Simulation summary

Cs2ZnH4 [I4/mmm, tetragonal] | OFR2 | volume per atom: 17.6 Å3/atom
La2Rh2Sb [Immm] | HSE06 | DOS within ~0.2 eV of EF: 0.383 states/eV per atom
Cd3ZnTe4 [R3m, rhombohedral] | PBEsol | stiffness matrix element C13: 28.90 GPa | stiffness matrix element C33: 74.53 GPa | stiffness matrix element C44: 13.67 GPa | Poisson's ratio (Voigt–Reuss–Hill average): 0.337 | longitudinal acoustic velocity (polycrystalline average): 3.308 km s⁻¹ | isotropic aggregate VS: 1.639 km s⁻¹
Ti3Si4 [I4/mmm] | optPBE-vdW | volume per atom: 15.1 Å3/atom
ScIn2N3 [Cmc21] | PET-OMAD-S+D3(BJ) (machine-learned potential) (remark: without LO-TO splitting) | highest-frequency Γ mode without LO–TO splitting: 636 cm^-1
ScHfZr2 [Cmmm, orthorhombic] | r²SCAN | room-temperature resistivity: 69.3 micro-ohm cm
Al2SSe2 [C2/m, monoclinic] | PBEsol | arithmetic mean of the Voigt and Reuss shear moduli: 39.74 GPa | Hill-averaged Young's modulus: 95.17 GPa | Poisson's ratio (Voigt–Reuss–Hill average): 0.197 | longitudinal acoustic velocity (polycrystalline average): 5.095 km s⁻¹ | isotropic aggregate VS: 3.129 km s⁻¹
SrCaO4 [C2/m, monoclinic] | AFQMC | energy of cohesion: 4.521 eV/atom